{"compound": "tetragonal GeHfN2O", "space_group": "I4mm, No. 107", "method": "SCAN+rVV10", "directional harmonic mean hole mass ⟨1/mh*⟩⁻¹ [mₑ]": 0.630}
{"compound": "CdB2PbO6", "space_group": "R-3", "method": "PBEsol", "directional harmonic mean hole mass ⟨1/mh*⟩⁻¹ [mₑ]": 1.496, "Voigt–Reuss–Hill shear modulus [GPa]": 49.44, "Young's modulus (Voigt–Reuss–Hill average) [GPa]": 131.3, "single-crystal elastic constant C11 [GPa]": 242.6, "single-crystal elastic constant C12 [GPa]": 113.4}
{"compound": "trigonal AlIn5P6", "space_group": "P3m1, No. 156", "method": "r2SCAN+rVV10", "directional harmonic mean hole mass ⟨1/mh*⟩⁻¹ [mₑ]": 0.254}
{"compound": "orthorhombic In2SSe2", "space_group": "Imm2, No. 44", "method": "HSE06", "remark": "doubtful", "directional harmonic mean hole mass ⟨1/mh*⟩⁻¹ [mₑ]": 1.295}
{"compound": "rhombohedral HfLu2MgO6", "space_group": "R-3, No. 148", "method": "r2SCAN", "remark": "doubtful", "directional harmonic mean hole mass ⟨1/mh*⟩⁻¹ [mₑ]": 3.837}
{"compound": "monoclinic InS3Sb", "space_group": "C2/m, No. 12", "method": "r2SCAN+D3(BJ)", "directional harmonic mean hole mass ⟨1/mh*⟩⁻¹ [mₑ]": 0.788}
{"compound": "tetragonal AgLaMoO8W", "space_group": "I-4, No. 82", "method": "r2SCAN", "remark": "doubtful", "directional harmonic mean hole mass ⟨1/mh*⟩⁻¹ [mₑ]": 5.946}
{"compound": "cubic Cd3MnTe4", "space_group": "P-43m, No. 215", "method": "r2SCAN", "remark": "not the ground state", "directional harmonic mean hole mass ⟨1/mh*⟩⁻¹ [mₑ]": 0.215, "highest zone-center phonon frequency of the computed cell [cm-1]": 181.6, "largest local magnetic moment (spin contribution) [μ_B]": 4.531, "formation energy referenced to the F-43m phases of CdTe and MnTe [meV/atom]": -8.201}
{"compound": "KAuI2", "space_group": "P63/mmc", "method": "PBEsol", "remark": "doubtful", "directional harmonic mean hole mass ⟨1/mh*⟩⁻¹ [mₑ]": 1.297}
{"compound": "triclinic Ga2Se2Te2Zn", "space_group": "P1, No. 1", "method": "r2SCAN", "directional harmonic mean hole mass ⟨1/mh*⟩⁻¹ [mₑ]": 0.296, "highest zone-center phonon frequency of the computed cell [cm-1]": 236.9}
{"compound": "trigonal AsHKNa", "space_group": "P3m1, No. 156", "method": "vdW-DF2", "directional harmonic mean hole mass ⟨1/mh*⟩⁻¹ [mₑ]": 0.872, "Voigt–Reuss–Hill shear modulus [GPa]": 7.08, "Young's modulus (Voigt–Reuss–Hill average) [GPa]": 18.46, "single-crystal elastic constant C11 [GPa]": 37.99, "single-crystal elastic constant C12 [GPa]": 14.47}
{"compound": "LiYTe2", "space_group": "P-3m1", "method": "WC+SOC", "directional harmonic mean hole mass ⟨1/mh*⟩⁻¹ [mₑ]": 0.276}
{"compound": "rhombohedral Ga2O5Zn2", "space_group": "R3m, No. 160", "method": "LDA", "directional harmonic mean hole mass ⟨1/mh*⟩⁻¹ [mₑ]": 1.158}
{"compound": "tetragonal AsBrCl5Cs2Na", "space_group": "I4mm, No. 107", "method": "PBEsol", "remark": "doubtful", "directional harmonic mean hole mass ⟨1/mh*⟩⁻¹ [mₑ]": 2.087}
{"compound": "monoclinic ordered Al0.75Ga0.25O", "space_group": "C2, No. 5", "method": "LDA", "directional harmonic mean hole mass ⟨1/mh*⟩⁻¹ [mₑ]": 1.122}
{"compound": "BaSrBiF", "space_group": "P4/nmm", "method": "SCAN+rVV10", "directional harmonic mean hole mass ⟨1/mh*⟩⁻¹ [mₑ]": 0.636}